## SiGe7 in P3m1, -4.5% uniaxial strain along [0001], other dimensions held
Tersoff (force field) results
remark: without LO-TO splitting
top optical phonon: 458 cm⁻¹

## As1 Sb1 Se1 Te2, two-dimensional crystal, on the lattice of ScSbSeTe2
DFT (PBE) results
remark: doubtful
ionization potential: 5.60 eV

## ordered W0.5Mo0.5Se3 in P4/mmm
DFT (PBE) results
volume: 30.2 Å³ per atom

## Ga2PAs in R3m, on the lattice of In2PAs
SevenNet-l3i5 (machine-learned potential) results
lowest optical phonon at the zone centre (negative if imaginary): 81.04 cm⁻¹

## tetragonal K2SnCl6
SCAN results
remark: doubtful: it includes the strain energy of another functional's geometry
energy relative to the Fm-3m structure: -4.93 meV/atom

## CdSnGe2O7 in C2, -2% uniaxial strain along [100]
r2SCAN meta-GGA results
lattice constant a: 6.774 Å
lattice constant b: 8.737 Å
lattice constant c: 4.899 Å
density: 5.719 g/cm³
mean distance to the nearest neighbour: 1.816 Å
shortest distance from O to its first shell of neighbours: 1.742 Å

## ordered Ba2AlTa0.5Nb0.5O6 in I4/mmm
DFT (PBE) results
elastic constant C44: 116.8 GPa

## orthorhombic BaI2, +1.5% biaxial strain in the (001) plane
PBE+D3(BJ) results
calculated smallest direct gap: 3.552 eV

## Pd3Ni4 in R-3m, no spin
DFT (PBE) results
remark: doubtful
density of states within about 0.4 eV of the Fermi level: 1.954 states/eV per atom

## ordered AlSe0.5S0.5 in P-6m2
PBE+D3(BJ) results
elastic constant C13: 9.54 GPa
elastic constant C33: 37.31 GPa
elastic constant C44: 8.54 GPa
Poisson's ratio (Hill average): 0.251

## HfZr3O8 in I-42m, at 6 GPa
DFT (PBEsol) results
lattice constant a: 5.024 Å
lattice constant c: 10.21 Å
density: 7.480 g/cm³
mean distance to the nearest neighbour: 2.068 Å
shortest distance from Hf to its first shell of neighbours: 2.063 Å
longest distance from Hf to its first shell of neighbours: 2.063 Å

## ZrNiAl in P-62m, -1% biaxial strain in the (11-20) plane
DFT (PBE) results
density of states within about 0.2 eV of the Fermi level: 0.526 states/eV per atom
energy relative to the unstrained cell: 2.200 meV/atom
mean in-plane stress, positive in tension: -2.333 GPa